crystal  case  theory  remark  result
an O vacancy with added F near the interface of amorphous HfO2 on amorphous SiO2  2.0 Å into the amorphous HfO2 from interface 1  r²SCAN  one site in one model; a nearby site is lower; a lower state of another sort isn't counted; not checked against measurements  binding energy E_b referenced to an isolated F atom, positive for a bound state, with the defect charge unchanged at +1 7.37 eV
F-decorated N vacancy close to the interface of Si3N4 on Si(001)  depth in a-Si3N4 = 0.3 Å, relative to interface 1  r²SCAN  one site in one model; the carrier is trapped on other atoms nearby; the defect moves or rebonds away from this site; includes a wider rearrangement of the stack; not checked against measurements  energy required to remove F as a free atom with E_F at the top of the Si valence band 7.34 eV
dangling bond on a Ge atom bonded to three O, with F added, near the interface of GeO2 on Ge(110)  depth in a-GeO2 = 2.0 Å, relative to interface 2  HSE06  one site in one model; the site was built around H, so may be tight; a lower structure may be missing; not checked against measurements  binding energy E_b referenced to an isolated F atom, positive for a bound state, with the defect charge unchanged at 0 5.01 eV; energy required to remove F as a free atom with E_F at the top of the Ge valence band 5.01 eV; fluorine binding energy referenced to the free atom for a Fermi level in the middle of the germanium band gap (positive when bound) 5.01 eV; BE relative to gas-phase atomic F (E_C − E_F = 0 in Ge, positive = favorable binding) 4.92 eV
substitutional N on an O site with added F near the amorphous HfO2/amorphous In2O3 interface  depth in a-In2O3 = 2.3 Å, relative to interface 1  r²SCAN  one site in one model; includes a wider rearrangement of the stack; not checked against measurements  binding energy E_b referenced to an isolated F atom, positive for a bound state, with the defect charge unchanged at +4 5.08 eV; binding energy E_b referenced to an isolated F atom, positive for a bound state, with the defect charge unchanged at +3 5.62 eV; binding energy of F relative to a free F atom (positive if bound), Fermi level at midgap of amorphous In2O3 4.65 eV; E_bind of F (isolated-atom reference, positive = stable against loss of the atom), E_F at the amorphous In2O3 CBM 5.17 eV